compound; symmetry; case; method; remark; result
amorphous In-Ga-Zn oxide (In:Ga:Zn = 2:1:1); -; "In atom (with a share of the trapped electrons; neighbours O at 2.15 and 2.55 Å; H at 2.34 Å; nearest metal Zn at 2.95 Å; 2.34 Å from the defect) at an O vacancy with one H 3.7 Å away (charge -1; as H on metal; the missing O was bonded to 1 In, 1 Ga and 1 Zn; the metals nearest to the vacant site are In at 2.2 Å, In at 2.6 Å, Ga at 3.3 Å, Zn at 3.6 Å and Ga at 3.8 Å)"; LAK ΔSCF on r2SCAN geometries; "not checked against measurements; a learned potential made the glass; it may ionize in a larger cell; metals trap two of the electrons, and in HSE06 such forms are almost never as stable as charge +1; includes a lasting rearrangement of the glass; without the cell's charged background, about 0.2 eV higher per unit of positive charge"; In 3d BE shift vs. mean In BE of the defect-free film -0.55 eV
h-BN; P63/mmc; Al on B's site next to N on B's site, at the measured lattice, charge -1, spin 1/2, about C1 symmetry, nucleus: N with 2 B at 1.41 to 1.42 Å and 1 Al at 1.80 Å, 3.6 Å from the atom with the most spin; PBEsol on HSE06 geometries; "this charge is never the stable one; a lower, rearranged state exists"; "a_iso(¹⁴N) 3.55 MHz; dipolar hyperfine coupling T of ¹⁴N (A∥ = A_iso + 2T) 0.50 MHz; ¹⁴N quadrupole coupling constant e²qQ/h -1.70 MHz; Voronoi atomic spin population ρ 0.009 electrons"
cubic La2O3; Ia-3; interstitial Ru, with the pure elements as reservoirs; r2SCAN with HSE06 band edges; "a lower state may be missing; not checked against measurements"; "E_form (E_F at midgap) 2.40 eV; lowest-formation-energy charge state at midgap 2 e"
amorphous InGaZnO_x (In/Ga/Zn molar ratio 2/3/1); -; "In atom (neighbours O at 2.09, 2.11, 2.13, 2.19 and 2.19 Å; nearest metal Zn at 3.38 Å; 2.41 Å from the defect) at an O vacancy (charge +2; the missing O was bonded to 4 In; nearest metals In at 2.2 Å, In at 2.4 Å, In at 2.6 Å, Ga at 2.7 Å and In at 2.8 Å)"; HSE06 on r2SCAN geometries; "such values missed their lab check, which had only other elements; a learned potential made the glass"; "¹¹⁵In quadrupole coupling C_Q (eQV_zz/h) 268 MHz; quadrupolar asymmetry 0.67"
MgAl₂O₄ spinel; -; lithium substituting for aluminum; r2SCAN with HSE06 band edges; a further charge may be stable; "highest stable defect charge state 0.00 e; minimum stable charge state -2 e"
clean amorphous InGaZnO₄ after replacing O with 2 Br at 0.9 nm⁻²; -; recoil ejection of ZnBr from the surface, Zn at z_top − 1.53 Å (z_top = highest atom), ZnBr kicked as one unit along the outward normal with its shared ligands, bonded to the surface via 2 Zn-O, 1 Zn-Br and 1 Br-Zn, A = 1.16 nm², T = 0 K, 12.58 eV recoil, single trajectory; r2SCAN molecular dynamics; a learned potential made the glass; "local moment μ(ZnBr) (within atomic spheres, t = 106.15 fs) 0.00 Bohr magnetons; local moment μ(ZnBr) (within atomic spheres, t = 130.15 fs) 0.00 Bohr magnetons; local moment μ(ZnBr) (within atomic spheres, t = 157.14 fs) 0.23 Bohr magnetons; local moment μ(ZnBr) (within atomic spheres, t = 187.14 fs) 0.36 Bohr magnetons"
gaseous Cu(NH2NH)(dmap); -; dmap: 1-dimethylamino-2-propoxide; ωB97X-D3(BJ); -; μ 3.46 D
cubic ZnS; F4̄3m; substitutional Ga on the Zn site at the (111) intrinsic stacking fault, in the q = +1 charge state; PBEsol on r2SCAN geometries; not checked against measurements; "dopant segregation energy at the site closest to the fault plane, taken from the side of the polar fault with the lower dopant energy, negative values meaning segregation is favored 0.006 eV; dopant segregation energy at the most favorable site near the fault, taken from the side of the polar fault with the lower dopant energy, negative values meaning segregation is favored -0.004 eV"
thermal CoSi₂ ALD on CoSi₂(110) (Co/Si termination) with the amidinate precursor Co(Me-amd)2 dosed before the co-reactant SiH₃CH₃; -; doses: 10 Pa for 2 s then 100 Pa for 10 s, with 5 s purges, Me-amd: N,N'-dimethylacetamidinate; a mean-field microkinetic model on RPBE//rev-vdW-DF2 (worse than guessing on published processes); "this model missed its lab check; the model has no sink for the precursor's carbon, so any that stays limits growth; no growth of CoSi2, with solid SiC favoured; that may be false, as this functional puts deposition too far uphill; not yet steady"; "net growth per cycle (GPC) of Co at 100 °C 0.00 atoms/nm²; net growth per cycle (GPC) of Si at 100 °C 0.0081 atoms/nm²"
six-coordinated surface site of ScF₃(100); -; ligand transfer F* + SiCl2(CH3)2 → Cl* + SiFCl(CH3)2, which hands Cl to a top Sc atom (originally bonded to 6 F), 1.62 nm² supercell; ωB97M-V//r2SCAN+rVV10; "not checked against measurements; other bonds change too"; energy of the separated products relative to the most strongly bound state found 1.20 eV
Si₃N₄/Al₀.₂₅Ga₀.₇₅N system (polar Al₀.₂₅Ga₀.₇₅N orientations); -; "N atom (bonded to 2 Si at 1.73 to 1.74 Å and 1 Ga at 1.88 Å; 0.0 Å from the defect's centre; 1.1 Å into the amorphous Si3N4 from the interface at the metal face (0001) of Al0.25Ga0.75N) at an N dangling bond (backed by two Si and one Ga) (charge -1; 1.1 Å into the amorphous Si3N4 from the interface at the metal face (0001) of Al0.25Ga0.75N) in a stack"; HSE06 ΔSCF; "atoms' shifts narrowly missed their lab check; one small model of the interface; includes this model's interface dipole"; ΔE_B(N 1s) with respect to the mean E_B inside the Al₀.₂₅Ga₀.₇₅N without the defect -1.54 eV
tetragonal NbAl₃; I4/mmm; potassium substituting for aluminum, most favorable crystallographically distinct site, rich conditions limited only by the pure elements or spontaneous vacancies, no other intermetallics or compounds included; optB86b-vdW on r2SCAN geometries; not checked against measurements; "K impurity formation energy in the Nb-rich limit, referenced to bulk K 4.46 eV; K impurity formation energy in the Al-rich limit, referenced to bulk K 5.02 eV"
cubic AuAl₂; Fm3̄m; suspended (111)-oriented film, 0.69 nm in thickness,, 6 atomic planes, both surfaces ending in Al 0.87 Å above the adjacent Au plane as cut; DFT-r2SCAN; -; "relaxed interlayer spacing d_1,2 (layers numbered from the top) 0.685 Å; relaxed interlayer spacing d_2,3 (layers numbered from the top) 0.854 Å; relaxed interlayer spacing d_3,4 (layers numbered from the top) 1.771 Å"
bare (0001)-oriented cobalt surface; -; Mo atom (bonded to O and 4 Cl, and to 2 Co of the surface) of intact adsorbed MoOCl4, adsorbate coverage of 1.19 per nm²; r2SCAN ΔSCF on r2SCAN+rVV10 geometries; "not checked against measurements; at best metastable, as a reacted form is lower; about the mean of a spin-split line; may include a change of magnetic state; less sure for a transition metal in a compound"; "ΔBE(Mo 3d5/2) vs. Mo bonded to O and 4 Cl in MoOCl₄(g) (adsorbate-free surface work function added) -6.55 eV; final-state (screening) part of the Mo 3d5/2 shift (relative to Mo bonded to O and 4 Cl in gaseous MoOCl4, after adding the adsorbate-free surface's work function) -3.72 eV"
alpha-Al₂O₃; -; platinum interstitial, q = +1, S = 1/2, approximately C1 symmetry; DFT-HSE06; -; "total spin population on the Al atoms -0.02 electrons; total spin population on the O atoms 0.35 electrons; total spin population on the Pt atoms 0.67 electrons"
o-HfO₂; Pca2₁; nitrogen–zirconium complex (N_O–Zr_Hf), charge 0, spin 1/2, on the O site with 3 Hf at a mean 2.10 Å, about C1 symmetry, nucleus: O with 3 Hf at 2.04 to 2.14 Å, 2.81 Å from the atom with the most spin; DFT-HSE06; the electron may be partly the host's own; "¹⁷O A_iso -9.42 MHz; uniaxial hyperfine constant b of the oxygen-17 nucleus (A∥ = a + 2b) -4.10 MHz; electric quadrupole interaction constant eQV_zz/h of O-17 1.97 MHz; η_EFG 0.72; Voronoi atomic spin population ρ 0.023 electrons; local s-channel spin population (PAW-sphere projection) 0.001 electrons"
amorphous In-Ga-O with In:Ga = 1:2; -; "O atom (bonded to 3 In and 1 Ga; 2.53 Å from the defect) at an O vacancy holding one H (charge +1; as H on metal; the missing O was bonded to 1 In and 2 Ga; nearest metals Ga at 1.7 Å, In at 2.2 Å, Ga at 2.4 Å, In at 3.2 Å and Ga at 3.6 Å)"; HSE06 on r2SCAN geometries; "such values missed their lab check; a learned potential made the glass"; ¹⁷O quadrupolar coupling constant C_Q 4.17 MHz
SiO₂(101) surface (α-cristobalite) bearing 4.9 OH/nm² as single silanols; -; "reaction O-Sb(OEt)2* + H2O → O-Sb(OH)(OEt)* + EtOH (co-reactant's ligand exchange; following O-H* + Sb(OEt)3 → O-Sb(OEt)2* + EtOH; the grafted Sb is bonded to one O of the surface), 1.63 nm² supercell"; ωB97M-V//r2SCAN+rVV10 with a CCSD(T) cluster correction; r2SCAN+rVV10 missed its lab check on barriers; "E_a from the adsorbed state 1.03 eV; ΔE_TS with reactants at infinite separation as reference 0.32 eV; E_b,rev referenced to the adsorbed products 0.10 eV; E_a,overall incl. desorption (largest energy increase from any state to a later one) 1.03 eV"
arsenic-doped diamond (Fd-3m, 1.56% of C sites substituted, 2.8×10²¹ cm⁻³); -; neutral dopants arranged periodically, fixed undoped r2SCAN cell, without spin-orbit interaction; DFT-r2SCAN; not checked against measurements; "doping-induced shift of the lowest level of the split conduction band edge -0.323 eV; unfolded spectral weight of the lowest component of the split conduction band minimum 49 %; energy shift on doping of the second-lowest component of the split conduction band minimum -0.105 eV; unfolded spectral weight of the second-lowest component of the split conduction band minimum 48 %"
cation-codoped polar orthorhombic ZrO₂ containing Ge (3.12% of cation sites) and Sn (3.12% of cation sites); -; zero stress, one Zr₃₀GeSnO₆₄ special quasirandom structure (SQS); DFT-r2SCAN; -; "tr(ε^S)/3 (static, relative) 26.5; static relative permittivity ε_r along the long axis a at constant strain 21.0; static dielectric constant along b at fixed strain 28.9; static dielectric constant along the polar c axis at fixed strain 29.7"
monoclinic ZrO₂; -; niobium–vacancy complex (Nb_Zr–V_O), charge 0, spin 1/2, on the O site with 4 Zr at a mean 2.21 Å, about C1 symmetry, nucleus: Zr with 6 O at 2.04 to 2.25 Å, 3.46 Å from the atom with the most spin; PBEsol on HSE06 geometries; "hardly checked against measurements for such a metal; the isotropic part is numerically unsure by about 3 MHz; the isotropic part lacks core polarization"; ⁹¹Zr Fermi contact term A_iso 3.97 MHz
gaseous MgF(NH2); -; name: amidofluoromagnesium; binary-encounter-Bethe (BEB) theory on Hartree-Fock orbitals with an ωB97M-V threshold; this method missed its lab check; peak value of the total electron ionisation cross-section Q_ion 6.02 Å²
aqueous-phase scission of the aluminum–phosphorus bond in AlCl₂(H₂O)-PH₂ (a molecular model for AlP) by HF; -; 3 additional explicit water molecules, 1 M etchant, pathway in which the metal first binds the incoming group; ωB97M-V/SMD//B3LYP-D4; "this method missed its lab check; includes the metal's uptake of water; the metal may hold too few waters"; "G(reactant complex) − G(separated reactants) at 25 °C 4.9 kJ mol⁻¹; Gibbs energy of TS1 with respect to the separated reactants at 25 °C, step with 3 H transfers 6.9 kJ mol⁻¹; Gibbs energy of the first intermediate relative to the separated reactants, with the bond whole and no new group other than water on the metal, 25 °C -72.4 kJ mol⁻¹; Gibbs free energy of TS2 (Al–F bond formation with H transfer) relative to the separated reactants at 25 °C -14.3 kJ mol⁻¹; G(INT2) − G(separated reactants) at 25 °C (bond intact, new non-aqua ligand on the metal) -100.4 kJ mol⁻¹; product-complex free energy at 25 °C, referenced to the free reactants -119.3 kJ mol⁻¹"
reaction 7 Al(CH3CH(CH2)CH3)3(g) + ZrF4(g) → ZrAl3(s) + 4 Al(CH3CH(CH2)CH3)2F(g) + 13/2 CH3CH(CH3)CH3(g) + 13/2 CH3C(CH2)CH3(g); -; -; r2SCAN+rVV10//rev-vdW-DF2; this method missed its lab check, putting depositions too far uphill; "reaction energy from total electronic energies -1.17 eV; free energy of reaction, ΔG_r, at 200 °C and a partial pressure of 1 bar for each gas -8.11 eV; free energy of reaction, ΔG_r, at 300 °C and a partial pressure of 1 bar for each gas -9.49 eV; free energy of reaction, ΔG_r, at 400 °C and a partial pressure of 1 bar for each gas -10.84 eV"
hafnon (HfSiO₄); -; vacancy–hydrogen complex (V_O–Hᵢ), in the q = -1 charge state; DFT-r2SCAN; the vacancy's electrons may be shared out unevenly; "Bader charge on a single O atom at 3.9 Å from the defect centre -1.49 e; Bader charge on a single O atom at 4.1 Å from the defect centre -1.49 e"
reaction SiH2I2* → SiH2I* + I* on Si-terminated PtSi(011) (axes b < a < c) precovered with 3.8 CH3 per nm²; -; supercell area of 1.58 nm²; harmonic transition-state theory on rev-vdW-DF2; this method missed its lab check on clean surfaces' barriers; "log10 of the forward rate constant in s⁻¹ at 200 °C 11.6; log10 of the forward rate constant in s⁻¹ at 300 °C 11.8; log10 of the forward rate constant in s⁻¹ at 400 °C 11.9; log10 of the reverse rate constant in s⁻¹ at 300 °C, per site at unit coverages -2.0; common logarithm of the reaction probability per surface collision from the gas phase at 300 °C, layer blocking not included -0.5"
gaseous SnEtCl3; -; name: trichloro(ethyl)tin; binary-encounter-Bethe (BEB) theory on Hartree-Fock orbitals with an ωB97M-V threshold; this method missed its lab check; peak value of the total electron ionisation cross-section Q_ion 17.4 Å²
amorphous In-Zn-O with In:Zn = 1:1; -; "O atom (bonded to 1 In and 2 Zn; 3.12 Å from the defect) at an O vacancy holding one H (charge -1; as H on metal; the missing O was bonded to 1 In and 2 Zn; nearest metals Zn at 1.8 Å, In at 2.4 Å, Zn at 2.4 Å, In at 3.4 Å and Zn at 3.7 Å)"; DFT-r2SCAN; "such values missed their lab check; a learned potential made the glass; it may ionize in a larger cell; metals trap two of the electrons, and in HSE06 such forms are almost never as stable as charge +1"; "¹⁷O quadrupolar coupling constant C_Q -3.34 MHz; quadrupolar asymmetry 0.80"
MoO₂Cl₂(a) → MoOCl₂(a) + O(a) on the Mo(110) surface with a preadsorbed aluminum density of 14.3 atoms/nm²; -; supercell area of 1.12 nm²; harmonic transition-state theory on RPBE//rev-vdW-DF2; "it may split as it lands; may be too fast, as any rise to the separated fragments isn't counted"; "log10 of the forward rate constant in s⁻¹ at 200 °C 8.3; log10 of the forward rate constant in s⁻¹ at 300 °C 9.2; log10 of the forward rate constant in s⁻¹ at 400 °C 9.8"
TaBr₅* on Si-terminated TaSi₂(101̄2) precovered by N(CH₃)₂* at 3.9 nm⁻²; -; supercell area of 1.53 nm²; RPBE//rev-vdW-DF2; "the same calculation in rev-vdW-DF2 missed its lab check on clean surfaces; it may split as it lands"; adsorption energy ΔE_ads (exothermic negative) 0.13 eV
reaction (Cp)* → cyclo[CCHCHCHCH]* + H* on Ni-terminated δ-Ni2Si(100) (axes b < a < c) precovered with 15.3 Si per nm²; -; supercell area of 1.05 nm²; r2SCAN+rVV10//rev-vdW-DF2; "the same calculation in rev-vdW-DF2 missed its lab check on clean surfaces' barriers; the barrier may be too high, as the path starts above the reactants' lowest state"; "reverse reaction barrier with respect to separately adsorbed products 1.50 eV; transition-state energy relative to that on the clean surface, both referenced to the gas phase 1.44 eV"
CH₃CH₂I(a) → CH₂CH₂I(a) + H(a) on the Ru(0001) surface with a preadsorbed fluorine density of 11.8 atoms/nm²; -; supercell area of 1.02 nm²; optB88-vdW//rev-vdW-DF2; "the same calculation in rev-vdW-DF2 missed its lab check on clean surfaces' barriers; the barrier may be far too high, as the path may not begin at the reactant's lowest pose; the clean surface's value is doubtful"; transition-state energy relative to that on the clean surface, both referenced to the gas phase 1.78 eV